Simulation summary

ReMoO6 [P4mm], Nb at the Mo position (NbMo), 1-in-4 replacement
functional: RPBE
DOS within ~0.4 eV of EF: 0.155 states/eV per atom

Ti8C5 [R-3m], Sc at the Ti position (ScTi) (3-fold site), 1-in-16 replacement
functional: PBE
remark: doubtful: the average over energy may be far from the value at the Fermi level itself, and can even change the other way
DOS within ~0.4 eV of EF: 0.535 states/eV per atom

SrCaPb6 [P4/mmm]
functional: r2SCAN
remark: doubtful
DOS within ~0.4 eV of EF: 0.431 states/eV per atom

Si4C3Ge [Pm], B at the Si position (BSi) (next to 4 C), 1-in-16 replacement
functional: PBE
DOS within ~0.4 eV of EF: 0.085 states/eV per atom

Pt2HgSe3 [P-3m1], neutral Pt vacancy (6-fold site), 36-atom cell
functional: r2SCAN
DOS within ~0.4 eV of EF: 0.142 states/eV per atom

6R-calcium disilicide [R-3m], neutral Si vacancy (VSi) (site 1 of 2), supercell of 24 atoms
functional: PBEsol
DOS within ~0.4 eV of EF: 0.263 states/eV per atom

Fe6PtPd [P4/mmm]
functional: PBE
DOS within ~0.4 eV of EF: 1.093 states/eV per atom
spin polarisation in the vicinity of the Fermi level: -58.70 %
largest local spin magnetic moment μ_spin: 2.745 μB

TaNbCo4 [F-43m]
functional: PBE
DOS within ~0.4 eV of EF: 1.439 states/eV per atom
spin polarisation in the vicinity of the Fermi level: -8.51 %
largest local spin magnetic moment μ_spin: 0.275 μB

ScBAs2 [Cm], neutral interstitial O atom (O(i)), supercell of 36 atoms
functional: PBE
DOS within ~0.4 eV of EF: 0.249 states/eV per atom

Y2AlIn5 [I4/mmm]
functional: PBE
DOS within ~0.4 eV of EF: 0.424 states/eV per atom
Hill-averaged shear modulus GH: 26.15 GPa
E_VRH: 67.86 GPa
highest phonon frequency at q = 0 for the cell used in the calculation: 195.8 cm-1
energy of mixing ΔE_mix (reference states: YAl3 and YIn3, both in space group Pm-3m): 29.43 meV/atom
Poisson's ratio (Voigt–Reuss–Hill average): 0.297

CoPt2Cu [Pmmm], Pd at the Pt position (PdPt), with 25% palladium
functional: PBEsol
DOS within ~0.4 eV of EF: 0.961 states/eV per atom
spin polarisation in the vicinity of the Fermi level: -50.82 %
cell spin magnetic moment: 5.209 μB
largest local spin magnetic moment μ_spin: 1.992 μB

PtSeTe [Cm], Sb substituting for Te (site 1 of 3), 1 in 9
functional: PBEsol
DOS within ~0.4 eV of EF: 0.343 states/eV per atom

LaRh3B [Pm-3m], O at the B position (OB), with 14.3% oxygen
functional: PBEsol
remark: doubtful
DOS within ~0.4 eV of EF: 0.598 states/eV per atom

Li3Zn [Fm-3m], As at the Zn position (AsZn), 1-in-8 replacement
functional: rSCAN
DOS within ~0.4 eV of EF: 0.355 states/eV per atom

Ti3AlC2 [P63/mmc], Nb substituting for Ti (3-fold site), 16.7% Nb
functional: LAK
DOS within ~0.4 eV of EF: 0.317 states/eV per atom

InLiO [P4/mmm], neutral O vacancy (VO), -1.5% biaxial strain in the (001) plane of the ordered structure, 24-atom supercell
functional: LDA
DOS within ~0.4 eV of EF: 0.173 states/eV per atom

Pd8In2Se [P4/mmm], Sn at the In position (SnIn), with 25% tin
functional: rSCAN
DOS within ~0.4 eV of EF: 0.321 states/eV per atom

Pt2Si3 [P63/mmc], Pd substituting for Pt, 1 in 12
functional: PW91
DOS within ~0.4 eV of EF: 0.296 states/eV per atom

Ni3InBi [P-6m2], Cd at the In position (CdIn), 1-in-6 replacement
functional: PBE
DOS within ~0.4 eV of EF: 0.715 states/eV per atom

Al4Zr2C5 [R-3m], Sn at the Al position (SnAl) (site 2 of 2), with 8.33% tin
functional: LAK
DOS within ~0.4 eV of EF: 0.112 states/eV per atom

AgCuIn4 [I422], neutral Ag vacancy (VAg), supercell of 24 atoms
functional: PBEsol
DOS within ~0.4 eV of EF: 0.419 states/eV per atom

Zr4C3N [Pm-3m]
functional: PW91
remark: doubtful
DOS within ~0.4 eV of EF: 0.207 states/eV per atom

LaNiSi [I41md], neutral La vacancy (VLa), supercell of 30 atoms
functional: LDA
remark: doubtful: the average over energy may be far from the value at the Fermi level itself, and can even change the other way
DOS within ~0.4 eV of EF: 0.775 states/eV per atom

Ge3Si2C [Imm2]
functional: GFN1-xTB (tight binding)
DOS within ~0.4 eV of EF: 0.057 states/eV per atom